Calculated properties

* single interstitial Ag atom in a-In<sub>2</sub>O<sub>3</sub>, charge +1, Fermi level at mid-gap, mean over cells' lowest sites: PBEsol on r²SCAN geometries (remark: not checked against measurements; a learned potential made the glass) E<sub>sol</sub> vs. bulk Ag 0.24 eV, solution energy relative to a free Ag atom -2.85 eV
* free film of α-PbO2-type (Pbcn) GeO2, with water at a chemical potential of -1.0 eV from a free molecule's energy at 0 K, from bulk and surface energies alone: r²SCAN on r²SCAN+rVV10 geometries (remark: the same calculation in r2SCAN+rVV10 missed its lab check; rough under about 2 nm) thickness below which it is more stable than the rutile (P42/mnm) phase (at that phase's density) 0.63 nm
* amorphous In-Ga-O with In:Ga = 3:1, O atom (bonded to 2 In and 1 Ga; 3.16 Å from the defect) at interstitial H (charge -1; as H on metal; nearest metals Ga at 1.6 Å, In at 2.4 Å, In at 3.1 Å, In at 3.3 Å and Ga at 3.6 Å): DFT (r2SCAN) (remark: not checked against measurements; a learned potential made the glass; usually not the lowest form at this charge; includes a lasting rearrangement of the glass; without the cell's charged background, about 0.2 eV higher per unit of positive charge; with the core hole its sign may differ) O 1s binding energy shift without final-state effects, relative to the O average in the defect-free film 0.47 eV, change in the atom's initial-state O 1s binding energy on introducing the defect 0.18 eV
* the gas-phase protolysis RhF6 + PH3 → Rh(PH2)F5 + HF: ωB97M-V//ωB97X-D3(BJ) (remark: this method missed its lab check on transition metals' reaction enthalpies; a species has a lower, rearranged form; a species is a high-lying quartet, not what would really form) heat of reaction ΔH at 298 K -208.0 kJ/mol, molar Gibbs energy change on reaction at 100 °C and a pressure of 1 bar -218.6 kJ/mol, molar Gibbs energy change on reaction at 200 °C and a pressure of 1 bar -221.3 kJ/mol, molar Gibbs energy change on reaction at 300 °C and a pressure of 1 bar -224.3 kJ/mol, molar Gibbs energy change on reaction at 400 °C and a pressure of 1 bar -227.3 kJ/mol
* hafnium dioxide in Pca2<sub>1</sub>, no. 29, complex of a Sc-on-Hf substitution and a Si-on-Hf substitution, charge -2, spin 1/2, about C1 symmetry, nucleus: O with 3 Hf at 2.07 to 2.18 Å, 2.58 Å from the atom with the most spin: r²SCAN on HSE06 geometries (remark: the electron may be partly the host's own; in a test radical the isotropic part was over 25% off the all-electron value) isotropic part of the ¹⁷O hyperfine tensor -26.0 MHz, anisotropic part b of the ¹⁷O hyperfine interaction (A∥ = a<sub>iso</sub> + 2b) -3.35 MHz
* silicon carbide in P6<sub>3</sub>mc, no. 186, chlorine replacing carbon at the silicon-core 30° Shockley partial basal dislocation, 4H polytype, Burgers vector 1/3⟨1-100⟩, line along ⟨11-20⟩, glide plane (0001), core structure: glide set, with its core atoms paired along the line, one defect per 12.3 Å of line: HSE06 on r²SCAN geometries (remark: the same calculation in r2SCAN missed its lab check in Si) E<sub>b</sub> to the dislocation (E<sub>b</sub> > 0 attractive), E<sub>F</sub> − E<sub>VBM</sub> = 0.72 eV 0.96 eV, E<sub>b</sub> to the dislocation (E<sub>b</sub> > 0 attractive), E<sub>F</sub> − E<sub>VBM</sub> = 2.96 eV 1.47 eV
* the reaction dmap* → CH3CHCH2N(CH3)CH3* + O* on Ni/Si-terminated NiSi(010) (axes b < a < c), dmap: 1-dimethylamino-2-propoxide: RPBE//rev-vdW-DF2 (remark: not checked against measurements) ΔE<sub>r</sub> (each adsorbed species calculated separately) -1.12 eV
* wurtzite ZnO(10-10), hydroxylated with 3.0 nm⁻² terminal OH, 3.0 nm⁻² bridging OH and 3.0 nm⁻² H<sub>2</sub>O, reaction O-H* + Ta(NMe2)5 → O-Ta(NMe2)4* + HNMe2 (first ligand exchange), 1.34 nm² cell: r²SCAN+rVV10 (remark: crowded by its periodic images) TS distance between the H and N atoms that become bonded 1.37 Å, TS distance between the Ta and O atoms that become bonded 2.33 Å, d(O–H) at the TS (bond cleaved) 1.16 Å, d(Ta–N) at the TS (bond cleaved) 2.23 Å, lower limit of the transition-state imaginary frequency 590 1/cm
* Nb<sub>4</sub>N<sub>3</sub> in I4/mmm, no. 139, Si diffusing interstitially: DFT (r2SCAN) QTAIM charge of Si in the ground-state configuration -0.80 e, magnetic moment of Si in the lowest-energy state 0 μB, relaxation volume in the lowest-energy state 13.3 Å^3, closest Si-Nb contact in the lowest-energy structure 2.34 Å
* a-InGaZnO (In:Ga:Zn = 3:2:1), O atom (bonded to 3 In and 1 Zn; 3.96 Å from the defect) at interstitial H (charge -1; as a hydroxyl; nearest metals Ga at 2.3 Å, Zn at 2.6 Å, In at 2.7 Å, Ga at 2.7 Å and Ga at 3.0 Å): DFT (r2SCAN) (remark: not checked against measurements; a learned potential made the glass; it may ionize in a larger cell; metals trap two of the electrons, and in HSE06 such forms are almost never as stable as charge +1; without the cell's charged background, about 0.2 eV higher per unit of positive charge; with the core hole its sign may differ) O 1s binding energy shift without final-state effects, relative to the O average in the defect-free film 0.05 eV, change in the atom's initial-state O 1s binding energy on introducing the defect 0.24 eV
* Al(CH<sub>3</sub>)<sub>2</sub>* → Al(CH<sub>3</sub>)* + CH<sub>3</sub>* on Co(0001): r²SCAN+rVV10//rev-vdW-DF2 (remark: the same calculation in rev-vdW-DF2 missed its lab check) activation barrier relative to the adsorbed reactant 0.16 eV
* diffusion of the pair of substitutional W and a vacancy on Rh sites along the Σ3 (112)[1-10] symmetric tilt grain boundary in CsCl-type RhAl: DFT (r2SCAN) (remark: not checked against measurements; a path might leave an antisite behind) migration activation energy E<sub>a</sub>,m parallel to [11-1] 3.98 eV, lowest activation energy for migration along the boundary minus that in the bulk -0.06 eV, migration barrier in the easiest direction minus the bulk's, plus the segregation energy -0.83 eV
* a-InGaZnO (In:Ga:Zn = 1:2:1), O atom (bonded to 1 In and 2 Ga; 3.10 Å from the defect) at an O vacancy with one H 3.3 Å away (charge -1; as H on metal; the missing O was bonded to 2 Ga and 1 Zn; the metals nearest to the vacant site are In at 1.5 Å, Ga at 1.8 Å, Zn at 2.1 Å, In at 3.2 Å and Ga at 3.3 Å): LAK on r²SCAN geometries (remark: such values missed their lab check; a learned potential made the glass; metals trap two of the electrons, and in HSE06 such forms are almost never as stable as charge +1) ¹⁷O C_Q 4.12 MHz
* HfN in Fm-3m, dissolved Sn, rich limits set by the pure elements or spontaneous vacancies, ignoring other compounds: DFT (r2SCAN) (remark: not checked against measurements) equilibrium interstitial diffusion activation energy Q in the Hf-rich limit, measured from its lowest-energy site 10.17 eV, equilibrium interstitial diffusion activation energy Q in the N-rich limit, measured from its lowest-energy site 11.05 eV
* AlI adsorbed on Al/Co-terminated CoAl(110) precovered with 5.5 P per nm², 0.91 nm² cell: optB88-vdW//rev-vdW-DF2 (remark: the same calculation in rev-vdW-DF2 missed its lab check on clean surfaces; the program warned about an electronic state) adsorption energy, with more negative values meaning stronger binding -2.86 eV, adsorption energy difference from the bare surface (positive if weaker) 0.14 eV
* AlI<sub>3</sub>* on Al-terminated Al<sub>3</sub>Ta(110) precovered by CH<sub>3</sub>O* at 8.6 nm⁻², 1.4 nm² cell: rev-vdW-DF2 (remark: this method missed its lab check on clean surfaces; an adsorbed state may be short-lived; the layer has a lower arrangement that the search missed; it binds differently on the clean surface) adsorption energy difference from the bare surface (positive if weaker) 2.08 eV
* a Si dangling bond (backed by one Ge, one O and one Si) near the interface of SiO2 on Si0.5Ge0.5(001) strained to Si, 0.7 Å into the Si0.5Ge0.5 from interface 2, total charge 0, reaction: Si-H + H2O → Si-OH + H2: hybrid DFT (HSE06) (remark: one path at one site in one model; the bonds that change differ from those named; an end point may not be fully relaxed; not checked against measurements) forward barrier height 1.63 eV, reverse energy barrier 1.48 eV, reaction energy ΔE<sub>r</sub> (E<sub>FS</sub> − E<sub>IS</sub>) 0.16 eV
* Ge–Ge bond-breaking reaction of N(CH<sub>3</sub>)<sub>4</sub>⁺/OH⁻ with Ge(OH)<sub>3</sub>-GeH<sub>3</sub>, a cluster model for germanium, in water, 3 further explicit waters, etchant at 1 mol/L, its parts already together, associative path: PBE0-D3(BJ)/SMD//B3LYP-D4 (remark: this method missed its lab check) ΔG of the reactant complex vs. separated reactants (25 °C) 4.6 kJ/mol, first transition-state free energy referenced to the reactants at infinite separation (germanium–oxygen bond formation, 25 °C) 32.7 kJ/mol, G(first intermediate, adduct) − G(separated reactants) at 25 °C 15.3 kJ/mol, ΔG‡ of TS2 (Ge–Ge scission, 25 °C) measured from the separated reactants 54.9 kJ/mol, ΔG of the second intermediate vs. separated reactants (bond broken, new group bound to the center, 25 °C) 50.7 kJ/mol, ΔG‡ for H transfer via TS3 measured from the separated reactants at 25 °C 66.0 kJ/mol
* beta-gallia, Mo-on-Ga substitution, charge +1, spin 1, on the Ga site with 6 O at a mean 2.00 Å, about C1 symmetry, nucleus: Ga with 6 O at 1.92 to 2.13 Å, 3.16 Å from the atom with the most spin: r²SCAN on HSE06 geometries nuclear quadrupole coupling constant (NQCC) of gallium-69 11.7 MHz, spin density integrated over the atom's Voronoi cell 0.008 electrons
* wurtzite GaN with 25% Sr and 25% Si on the cation sublattice, stress-free, one quasi-random Ga24Sr12Si12N48 cell: hybrid DFT (HSE06) (remark: not checked against measurements; functionals disagree widely) thickness coupling coefficient kt² 0.0 %
* polar orthorhombic (Pca21) Hf0.5Zr0.5O2 with Sr on 3.12% of the cation sites and compensating vacancies on 1.56% of the O sites, clamped to the polar phase's (111) plane at 0% biaxial strain, in its own lowest orientation, one quasi-random Zr16Hf15SrO63 cell: HSE06 on r²SCAN+rVV10 geometries (remark: not checked against measurements) relative energy with respect to the ferroelectric Pca2_1 film 0.0 meV per formula unit
* amorphous Ga-Zn-O with Ga:Zn = 1:1, O atom (bonded to 2 Ga and 1 Zn; 3.42 Å from the defect) at an O vacancy holding one H (charge +1; as H on metal; the missing O was bonded to 2 Ga and 1 Zn; nearest metals Ga at 1.5 Å, Ga at 2.1 Å, Zn at 2.3 Å, Ga at 3.3 Å and Ga at 3.4 Å): DFT (r2SCAN) (remark: not checked against measurements; a learned potential made the glass; without the cell's charged background, about 0.2 eV higher per unit of positive charge; with the core hole its sign may differ) O 1s binding energy shift without final-state effects, relative to the O average in the defect-free film 0.08 eV, change in the atom's initial-state O 1s binding energy on introducing the defect 0.03 eV
* Ru at the Mo(110)/Ti(0001) coincidence interface, most stable site, one solute atom per 1.05 nm², matched at 15:14 surface cells, rotated by 0.4°, Ti strained by 1.4% and -0.6%: DFT (r2SCAN) (remark: an idealized interface, with no sites tried inside the Ti; the partner has distorted) smallest Ru-Ti spacing around the Ru solute 2.47 Å, smallest Ru-Mo spacing around the Ru solute 2.70 Å, m<sub>Hirshfeld</sub> of the Ru solute 0.01 μB, Voronoi atomic volume of segregated Ru 14.8 Å^3
* bare NiAl(110), ordered monolayer of the phosphonic acid C6H2F5O3P (R-PO(OH)2 → RPO3H* + ½ H2, R = pentafluorophenyl), 4.33 molecules per nm², 2 per cell: optB88-vdW on rev-vdW-DF2 geometries (remark: not checked against measurements; noisy by about 0.05 eV) bare-substrate work function 4.87 eV